First-principles data

## the aqueous cleavage of the Si-Si bond of Si(SiH3)(CH3)(OH)-SiH3 (a cluster model of silicon with carbon) by water, 3 further explicit waters, in pure water, direct path with no adduct
ωB97M-V/C-PCM//B3LYP-D4 results
remark: this method missed its lab check
ΔG‡(25 °C, largest rise from reactants or any earlier minimum): 115.8 kJ/mol
lg(k/s⁻¹) per bond from Eyring theory in pure H2O at 25 °C: -7.5

## aqueous-phase scission of the silicon–oxygen bond in Si(OSiH3)2F-OSiH3 (a molecular model for SiO2) by the HF2⁻ ion, 3 further explicit waters, etchant at 1 mol/L, associative path
PBE0-D3(BJ)/SMD//B3LYP-D4 results
remark: this method missed its lab check; B3LYP-D4 and ωB97M-V disagree, so the saddle may be misplaced
ΔG‡(25 °C, largest rise from reactants or any earlier minimum): 60.7 kJ/mol
log₁₀(k_TST/s⁻¹) per bond (25 °C, [etchant] = 1 M): 2.2

## reaction of HF with GeH2(SiH3)–OH (model compound for SiGe) that cleaves the Ge–O linkage in aqueous solution, 3 further explicit waters, etchant at 1 mol/L, associative path
ωB97M-V/C-PCM//B3LYP-D4 results
remark: this method missed its lab check
ΔG‡(25 °C, largest rise from reactants or any earlier minimum): 70.0 kJ/mol
log₁₀(k_TST/s⁻¹) per bond (25 °C, [etchant] = 1 M): 0.5

## aqueous oxidation of the Si-Si bond of Si(GeH3)(SiH3)(OH)-SiH3 (a cluster model of SiGe) by HO2⁻, 3 further explicit waters, etchant at 1 mol/L, multistep oxidation
PBE0-D3(BJ)/SMD//B3LYP-D4 results
remark: this method missed its lab check
ΔG‡(25 °C, largest rise from reactants or any earlier minimum): 43.9 kJ/mol
log₁₀(k_TST/s⁻¹) per bond (25 °C, [etchant] = 1 M): 5.1

## Si–N bond cleavage in SiH(NH2)2–NHSiH3 (cluster model of H-rich nitride or polysilazane) by HF in aqueous solution, 3 further explicit waters, etchant at 1 mol/L, associative path
ωB97M-V/SMD//B3LYP-D4 results
remark: this method missed its lab check; probably overstates the barrier, as another protonated group would leave first; ωB97M-V's Si-N barriers are far below those from measured etch rates
ΔG‡(25 °C, largest rise from reactants or any earlier minimum): 65.7 kJ/mol
log₁₀(k_TST/s⁻¹) per bond (25 °C, [etchant] = 1 M): 1.3

## scission of the germanium–oxygen bond in GeF3-OSiH3 (a molecular model for the oxide of SiGe) by H3PO4 in water, 3 further explicit waters, etchant at 1 mol/L, associative path
ωB97M-V/SMD//B3LYP-D4 results
remark: this method missed its lab check
ΔG‡(25 °C, largest rise from reactants or any earlier minimum): 53.6 kJ/mol
log₁₀(k_TST/s⁻¹) per bond (25 °C, [etchant] = 1 M): 3.4

## cleavage of the Si–N bond of the silicon nitride cluster model Si(NHSiH3)(NH2)2-NHSiH3 by HF in aqueous solution, 3 further explicit waters, etchant at 1 mol/L, associative path
ωB97M-V/SMD//B3LYP-D4 results
remark: this method missed its lab check; probably overstates the barrier, as another protonated group would leave first; ωB97M-V's Si-N barriers are far below those from measured etch rates
ΔG‡(25 °C, largest rise from reactants or any earlier minimum): 66.9 kJ/mol
log₁₀(k_TST/s⁻¹) per bond (25 °C, [etchant] = 1 M): 1.1
log k_2 (Eyring, per bond, k_2 in M⁻¹ s⁻¹, 25 °C, infinite dilution): 9.3

## the aqueous cleavage of the Si-O bond of Si(OSi(OH)3)F2-OSi(OH)3 (a cluster model of SiO2) by HF, 3 further explicit waters, etchant at 1 mol/L, associative path
r2SCAN-D4/SMD//B3LYP-D4 results
remark: this method missed its lab check
ΔG‡(25 °C, largest rise from reactants or any earlier minimum): 28.2 kJ/mol
log₁₀(k_TST/s⁻¹) per bond (25 °C, [etchant] = 1 M): 7.9

## aqueous cleavage of the Si-O bond of Si(OH)2(O⁻)-OSiH3 (a cluster model of SiO2 in an alkali) by OH⁻, 3 further explicit waters, etchant at 1 mol/L, associative path
ωB97M-V/SMD//B3LYP-D4 results
remark: this method missed its lab check; continuum solvation is poor at so high a charge
ΔG‡(25 °C, largest rise from reactants or any earlier minimum): 53.5 kJ/mol
log₁₀(k_TST/s⁻¹) per bond (25 °C, [etchant] = 1 M): 3.4
log k_2 (Eyring, per bond, k_2 in M⁻¹ s⁻¹, 25 °C, infinite dilution): 3.4

## aqueous cleavage of the Ga-N bond of Ga(OH)2(H2O)-NHGa(OH)2(H2O) (a cluster model of GaN) by oxalic acid, 3 further explicit waters, etchant at 1 mol/L, a path on which the metal first binds the new group
ωB97M-V/SMD//B3LYP-D4 results
remark: this method missed its lab check; rough, as its top isn't a saddle; the metal has fewer neighbors than in many solids, so may react far more easily than its film; the metal may hold too few waters; ωB97M-V's barriers on metals are below measured ones; forms with a further bridge, which can be much lower, were left out
ΔG‡(25 °C, largest rise from reactants or any earlier minimum): 59.9 kJ/mol
log₁₀(k_TST/s⁻¹) per bond (25 °C, [etchant] = 1 M): 2.3

## Si-Si cleavage by OH⁻(aq) in SiGeSn modeled as the Si(SiH3)(SnH3)(OH)-SiH3 cluster, 3 further explicit waters, etchant at 1 mol/L, associative path
r2SCAN-D4/SMD//B3LYP-D4 results
remark: this method missed its lab check
ΔG‡(25 °C, largest rise from reactants or any earlier minimum): 52.8 kJ/mol
log₁₀(k_TST/s⁻¹) per bond (25 °C, [etchant] = 1 M): 3.5

## Ge-Ge scission by OH⁻(aq) (Ge model cluster: GeH2F-GeH3), 3 further explicit waters, etchant at 1 mol/L, associative path
ωB97M-V/SMD//B3LYP-D4 results
remark: this method missed its lab check; ωB97M-V's barriers for Ge and SiGe are far above those from measured etch rates
ΔG‡(25 °C, largest rise from reactants or any earlier minimum): 83.2 kJ/mol
log₁₀(k_TST/s⁻¹) per bond (25 °C, [etchant] = 1 M): -1.8
log k_2 (Eyring, per bond, k_2 in M⁻¹ s⁻¹, 25 °C, infinite dilution): -0.9

## cleavage of the Si–N bond of the silicon nitride cluster model Si(NH2)2F-NHSiH3 by H3PO4 in aqueous solution, 6 further explicit waters, etchant at 1 mol/L, an alternative to the lowest path found, associative path
PBE0-D3(BJ)/SMD//B3LYP-D4 results
remark: this method missed its lab check; ωB97M-V's Si-N barriers are far below those from measured etch rates
ΔG‡(25 °C, largest rise from reactants or any earlier minimum): 32.7 kJ/mol

## the aqueous cleavage of the Ge-F bond of Ge(OH)3-F by OH⁻, 3 further explicit waters, etchant at 1 mol/L, an alternative to the lowest path found, associative path
ωB97M-V/C-PCM//B3LYP-D4 results
remark: this method missed its lab check
ΔG‡(25 °C, largest rise from reactants or any earlier minimum): 30.3 kJ/mol

## splitting of the germanium–hydrogen bond of GeH(SiH3)F–H (a cluster mimicking SiGe) by the OH⁻ anion in water, 3 further explicit waters, etchant at 1 mol/L, associative path
r2SCAN-D4/SMD//B3LYP-D4 results
remark: this method missed its lab check; ωB97M-V's barriers for Ge and SiGe are far above those from measured etch rates
ΔG‡(25 °C, largest rise from reactants or any earlier minimum): 87.0 kJ/mol
log₁₀(k_TST/s⁻¹) per bond (25 °C, [etchant] = 1 M): -2.4

## combined attack of HF and H3O⁺ on a Si(OH)3-OSi(OH)F2 cluster representing SiO2 with Si–O bond rupture in aqueous medium, 3 further explicit waters, etchant at 1 mol/L, its parts already together, associative path
r2SCAN-D4/SMD//B3LYP-D4 results
remark: this method missed its lab check
ΔG‡(25 °C, largest rise from reactants or any earlier minimum): 53.0 kJ/mol
lg(k/s⁻¹) per bond from Eyring theory at 25 °C and c(preassociated etchant) = 1 mol/L: 3.5

## the aqueous cleavage of the Si-Si bond of Si(SiH3)F2-SiH3 (a cluster model of silicon) by HO2⁻ (keeping its O-O bond), 3 further explicit waters, etchant at 1 mol/L, associative path
DLPNO-CCSD(T)/CBS//B3LYP-D4 plus ωB97M-V/SMD solvation results
remark: this method missed its lab check; rough, as its top isn't a saddle
overall free-energy barrier ΔG‡ (25 °C, largest climb from the reactants or any earlier minimum, even an off-pathway one): 65.6 kJ/mol
log₁₀(k_TST/s⁻¹) per bond (25 °C, [etchant] = 1 M): 1.3

## acid hydrolysis of the Si–O bond in the SiO2 cluster model Si(OH)F2-OSi(OH)3 by aqueous H3O⁺, 3 further explicit waters, etchant at 1 mol/L, an alternative to the lowest path found, associative path
ωB97M-V/C-PCM//B3LYP-D4 results
remark: this method missed its lab check; probably too high, as the hydronium must stay beside the bond
ΔG‡(25 °C, largest rise from reactants or any earlier minimum): 107.1 kJ/mol

## aqueous-phase B–O bond scission by H2O, assisted by H3PO4, in the B(OH)2–OSi(OH)3 cluster model of borosilicate glass, 3 further explicit waters, etchant at 1 mol/L, an alternative to the lowest path found, associative path
ωB97M-V/C-PCM//B3LYP-D4 results
remark: this method missed its lab check
ΔG‡(25 °C, largest rise from reactants or any earlier minimum): 64.8 kJ/mol

## aqueous-phase scission of the silicon–oxygen bond in Si(OH)2F-OSi(OH)3 (a molecular model for SiO2) by the OH⁻ ion, no further explicit waters, etchant at 1 mol/L, associative path
ωB97M-V/SMD//B3LYP-D4 results
remark: this method missed its lab check; with so few waters the separated reactants lie too high, so the etchant seems too reactive
ΔG‡(25 °C, largest rise from reactants or any earlier minimum): 38.5 kJ/mol
log₁₀(k_TST/s⁻¹) per bond (25 °C, [etchant] = 1 M): 6.0

## peracetic acid oxidation of the Si–H bond of the Si model cluster SiH2(SiH3)–H in aqueous solution, 3 further explicit waters, etchant at 1 mol/L, multistep oxidation
PBE0-D3(BJ)/SMD//B3LYP-D4 results
remark: this method missed its lab check
ΔG‡(25 °C, largest rise from reactants or any earlier minimum): 126.7 kJ/mol
log₁₀(k_TST/s⁻¹) per bond (25 °C, [etchant] = 1 M): -9.4

## Ge–Si bond-breaking step in the wet etching of SiGe (modeled by the Ge(SiH3)(OH)2-SiH3 cluster) by aqueous HF with acetic acid, 3 further explicit waters, etchant at 1 mol/L, its parts already together, associative path
r2SCAN-D4/SMD//B3LYP-D4 results
remark: this method missed its lab check; ωB97M-V's barriers for Ge and SiGe are far above those from measured etch rates
ΔG‡(25 °C, largest rise from reactants or any earlier minimum): 131.9 kJ/mol
lg(k/s⁻¹) per bond from Eyring theory at 25 °C and c(preassociated etchant) = 1 mol/L: -10.3

## the aqueous cleavage of the In-O bond of [In(OH)3-OSi(OH)3]⁻ (a cluster model of a silicate of In) by acid hydrolysis with H3O⁺, 3 further explicit waters, etchant at 1 mol/L, hydrolysis
PBE0-D3(BJ)/SMD//B3LYP-D4 results
remark: this method missed its lab check; the metal has fewer neighbors than in many solids, so may react far more easily than its film; the metal may hold too few waters; ωB97M-V's barriers on metals are below measured ones; forms with a further bridge, which can be much lower, were left out
ΔG‡(25 °C, largest rise from reactants or any earlier minimum): 33.4 kJ/mol
log₁₀(k_TST/s⁻¹) per bond (25 °C, [etchant] = 1 M): 6.9

## aqueous cleavage of the Si-O bond of C6H18O3Si3 (SMILES C[Si]1(C)O[Si](C)(C)[O:2][Si:1](C)(C)O1, between its mapped atoms) by water, 3 further explicit waters, in pure water, direct path with no adduct
LC-ωPBE-D3(BJ)/SMD//B3LYP-D4 results
remark: this method missed its lab check
ΔG‡(25 °C, largest rise from reactants or any earlier minimum): 140.8 kJ/mol
lg(k/s⁻¹) per bond from Eyring theory in pure H2O at 25 °C: -11.9